{"formula": "reaction (MeCp)* → cyclo[C(CH2)CHCHCHCH]* + H* on Sc/Si-terminated ScSi(010) (axes c < a < b)", "xc": "rev-vdW-DF2", "remark": "not checked against measurements", "ΔE_rxn (species adsorbed separately) [eV]": 0.07}
{"formula": "Ti in place of one Mo atom 1.2 Å below the Si-terminated hexagonal MoSi2(10-11) surface", "xc": "r2SCAN+rVV10 on rescaled rev-vdW-DF2 geometries", "remark": "the same calculation in rev-vdW-DF2 missed its lab check on pure metals", "E_sub (Ti replacing Mo, solid Ti and Mo as references) [eV]": -0.20, "ΔE_seg (this site minus the equivalent site at 4.6 Å depth) [eV]": 0.07}
{"formula": "near-interfacial V_O center in the Al₂O₃ (amorphous)/β-Ga₂O₃(-201) stack", "case": "3.3 Å into the β-Ga2O3 from interface 1, total charge +1, reaction: H in the O vacancy → the vacancy + H on a nearby anion", "xc": "r2SCAN + harmonic transition-state theory", "remark": "one path at one site in one model; the products have a lower arrangement; only H's modes are counted; no tunnelling; not checked against measurements", "hydrogen/deuterium rate ratio of the back reaction at 125 °C": 4.8, "hydrogen/deuterium rate ratio of the back reaction at 400 °C": 2.6}
{"formula": "a-Si₃N₄ with an areal density of 4.3 per nm² for NH₂ and 4.3 per nm² for NH", "case": "reaction N-H* + Ru(EtCp)2 → N-Ru(EtCp)* + EtCpH (Ru(EtCp)2 = bis(ethylcyclopentadienyl)ruthenium) at a full inhibitor layer of butylamine (bound by BuNH2 → C4H11N*; 1.7 per nm²), less one molecule per cell,, 1.16 nm² cell", "xc": "optB88-vdW//r2SCAN+rVV10", "remark": "not checked against measurements; its edge-sharing tetrahedra may be unusually reactive; one patch of a glass that a learned potential made; the slab has a lower form", "reaction energy from the separated reactants to the adsorbed products [eV]": 0.94}
{"formula": "tungsten aluminium boride MAB phase", "xc": "r2SCAN + Boltzmann transport", "remark": "this method missed its lab check", "ρa(373 K), phonon-limited [micro-ohm cm]": 15.7, "ρb(373 K), phonon-limited [micro-ohm cm]": 74.6, "c-axis phonon-limited resistivity at 373 K [micro-ohm cm]": 26.9, "direction-averaged phonon-limited resistivity at 373 K [micro-ohm cm]": 26.3}
{"formula": "hydrogen-covered (000-1) face of 4H-SiC with bilayer-high surface steps", "case": "reaction SiCl2(g) + H* → SiHCl2* (insertion in a surface bond) at a surface Si atom at a step's edge, 2.62 nm² cell", "xc": "rev-vdW-DF2//r2SCAN+rVV10", "remark": "not checked against measurements", "barrier height referenced to the adsorbed state [eV]": 1.01, "transition state energy with respect to the isolated reactants [eV]": 0.31, "backward reaction barrier [eV]": 1.74}
{"formula": "SrSnO₃ with the perovskite structure", "case": "stress-free, space group Pnma, pseudocubic axes a ≤ b ≤ c", "xc": "DFT-PBEsol", "remark": "the same calculation in r2SCAN+rVV10 missed its lab check", "frequency of the soft mode polarized along a [1/cm]": 120, "ω_soft (E ∥ b) [1/cm]": 151, "ω_soft (E ∥ c) [1/cm]": 151, "proportion of the ionic dielectric response along a arising from the soft phonon": 0.12, "Δε_soft/ε_ion along b": 0.12, "c-axis soft-mode contribution normalized to the c-axis ionic dielectric constant": 0.12}
{"formula": "bare Mo(110) slab", "case": "Mo(CO)6 adsorbed on a full inhibitor layer of trimethoxy(phenyl)silane (bound by SiPh(OMe)3 → SiC9H13O3* + ½ H2; 1.3 per nm²), 1.54 nm² cell", "xc": "r2SCAN+rVV10", "shortest oxygen–molybdenum distance, from the molecule to the surface [Å]": 2.22, "h(Mo) of the precursor above the uppermost heavy atom of the unperturbed layer [Å]": 0.2, "net Bader charge of the adsorbed molecule [e]": -0.31}
{"formula": "gas-phase ion-pair formation e⁻ + GeMe3(SMe) → GeMe2(SMe)⁺ + CH3⁻ + e⁻", "xc": "B2GP-PLYP-D3(BJ)//ωB97X-D3(BJ)", "remark": "not checked against measurements", "thermochemical onset at 0 K [eV]": 9.46}
{"formula": "decomposition of adsorbed Ta(NH)Cl₄ to adsorbed Ta(NH)Cl₃ and adsorbed Cl on the nitrogen-terminated (10-11) face of ε-TaN", "xc": "harmonic transition-state theory on rev-vdW-DF2", "remark": "this method missed its lab check on barriers; the path may not begin at the reactant's pose", "log10 kb (s⁻¹ per site, unit coverages) at 300 °C": 1.1}
{"formula": "wurtzite CdSe", "sg": "P63mc", "case": "Si on Se's site", "xc": "DD-RSH-CAM", "minimum Si–Cd interatomic distance in charge state -1 [Å]": 2.52, "Si dopant offset from the lattice site at q = -1 [Å]": 0.07}
{"formula": "LiTaO₃ (lithium metatantalate)", "sg": "R3c", "case": "LiNbO3-type structure, in tension along [2-1-10], other stresses relaxed", "xc": "HSE06 on r2SCAN geometries", "remark": "the same calculation in r2SCAN missed its lab check", "ideal tensile strength estimated at the r2SCAN peak strain [GPa]": 11.1}